With r²SCAN+U, we obtain for Li3V5O10 (P-1, no. 2) a hole mass 25° off the (010) normal of 9.3 m₀, an effective hole mass along a direction 17° from the a axis of 14 m₀ and an effective mass of holes at an angle of 9° to [1−1−1] of 23 m₀.
With HSE06, we obtain for salesite Cu(IO3)(OH) a maximum magnitude of the atomic-sphere moment μ(Cu) of 0.76 Bohr magnetons.
Calculations on PbV2(P2O7)2 (P-1, no. 2) with r²SCAN+U yield a nearest-neighbour bond length d(P–O) of 1.50 angstrom, a nearest-neighbour bond length d(V–O) of 1.95 angstrom and a nearest-neighbour bond length d(Pb–O) of 2.52 angstrom.
With r2SCAN, we obtain for Rb2Ni2PtS4 (Fmmm, no. 69) an average net Bader charge per Rb atom of 0.83 e, an average net Bader charge per Ni atom of 0.51 e, an average net Bader charge per Pt atom of 0.07 e and an average net Bader charge per S atom of -0.69 e.
With r2SCAN, we obtain for Zr2Pt3Zn (P4mm, no. 99) a ⟨V_Bader⟩(Zr) of 12.6 Å^3, a ⟨V_Bader⟩(Pt) of 21.7 Å^3 and a ⟨V_Bader⟩(Zn) of 14.0 Å^3.
With r2SCAN, we obtain for ScPdCu (I4mm, no. 107) a D(EF) of 0.59 per eV per atom.
Calculations on CaAsO3 (P-1) with r²SCAN shifted to the HSE06 gap yield a n∞ of 1.78, a high-frequency dielectric constant of 3.17, an index of refraction at 589 nm of 1.81, an optical anisotropy Δn in the long-wavelength limit of 0.044, a 589 nm birefringence of 0.047 and a constringence of 41.
With r2SCAN, we obtain for Sc6RhAg (I4/mmm, no. 139) an orbital-resolved DOS at EF for Sc 3d (eV⁻¹ per Sc atom) of 0.61, an orbital-resolved DOS at EF for Rh 4d (eV⁻¹ per Rh atom) of 0.14 and an orbital-resolved DOS at EF for Ag 4d (eV⁻¹ per Ag atom) of 0.072.
Calculations on Ca2Cu3AlSi4 (P-4m2, no. 115) with r2SCAN yield an ωp of 4.84 eV, an rms Fermi velocity ⟨v_F²⟩^(1/2) of 8.41 ×10⁵ m/s, a ρλ of 18.3 ×10⁻¹⁶ Ω m², a smallest principal plasma frequency of 2.08 eV, a plasma frequency along the direction where it is highest of 5.75 eV and a ρλ along the most favorable axis of 13.1 ×10⁻¹⁶ Ω m².
With r2SCAN, we obtain for La4Ni5Cu2 (P2/m, no. 10) a rigidity modulus of 22.3 GPa, an elastic modulus of 60.7 GPa, a negative ratio of transverse to axial strain of 0.36, a theoretical density of 7.47 g cm⁻³, a bulk modulus B of 70.5 GPa and an AU of 0.68.
Calculations on TaFe4In (F-43m) with r2SCAN yield an absolute local spin moment on Ta including SOC of 0.84 Bohr magnetons, an absolute local spin moment on Fe including SOC of 2.45 Bohr magnetons and a total ms (with SOC) of 8.08 μB per formula unit.
Calculations on Cu3Se2F2 (P2_1/c, no. 14) with r2SCAN yield a slope of ln(magnetic moment) vs. ln(volume) of 0.72 and a bulk modulus B of 27.7 GPa.